CrNi9Ge2 in P4/mmm was studied in DFT-r2SCAN (remark: the magnetic order is undecided), where its site magnetic moment (max.) equals 2.29 μ_B, its saturation magnetisation μ_0M_s equals 0.17 T, its spin polarization ratio at the Fermi energy (absolute value) equals 46 % and its energy of the lowest non-ferromagnetic order relative to the ferromagnetic state equals 3 meV per magnetic atom.

Within DFT-r2SCAN, Mn$_5$GeB$_2$ in I4/mcm, tetragonal is found to have a site magnetic moment (max.) of 2.65 μ_B, a saturation magnetisation μ_0M_s of 1.44 T, a spin polarization ratio at the Fermi energy (absolute value) of 25 % and an energy of the lowest non-ferromagnetic order relative to the ferromagnetic state of 39 meV per magnetic atom.